| compound | symmetry | theory | result |
|---|---|---|---|
| ZnPt₂Y | #166 | DFT-r2SCAN | average Bader volume of Y 14.6 Å3; average Bader volume of Pt 24.0 Å3; average Bader volume of Zn 12.8 Å3 |
| In₆Pd₂Mg | #12 | DFT-r2SCAN | Pd 4d PDOS per atom integrated over occupied states 9.4; barycentre of the filled part of the Pd 4d band referenced to the Fermi energy -3.58 eV; In 5s PDOS per atom integrated over occupied states 1.2; barycentre of the filled part of the In 5s band referenced to the Fermi energy -5.34 eV; In 5p PDOS per atom integrated over occupied states 2.0; barycentre of the filled part of the In 5p band referenced to the Fermi energy -3.25 eV |
| Ag₂FeB₂O₆ | #2 | r²SCAN+U | D(E_F) 0.13 per eV per atom |
| Hf6Ru7Ga16 | Fm-3m | DFT-r2SCAN | Ga 4p PDOS per atom integrated over occupied states 2.1; barycentre of the filled part of the Ga 4p band referenced to the Fermi energy -3.89 eV |
| C12H17NO4 | C2/c | r²SCAN+rVV10 | average Bader volume of C 9.6 Å3; average Bader volume of H 5.6 Å3; average Bader volume of O 17.0 Å3; average Bader volume of N 7.3 Å3 |
| Co₂PrB₂ | #139 | DFT-r2SCAN | Pr 5d PDOS per atom integrated over occupied states 2.1; barycentre of the filled part of the Pr 5d band referenced to the Fermi energy -2.84 eV; Co 3d PDOS per atom integrated over occupied states 7.8; barycentre of the filled part of the Co 3d band referenced to the Fermi energy -2.36 eV; B 2p PDOS per atom integrated over occupied states 2.5; barycentre of the filled part of the B 2p band referenced to the Fermi energy -3.38 eV |
| Sr2ZnGa | P21/m | DFT-r2SCAN | D(E_F) 0.59 per eV per atom |
| ZnAu₂Sr | #62 | DFT-r2SCAN | interband ε_2 at 3 eV 8.6; interband ε_2 at 5 eV 4.7 |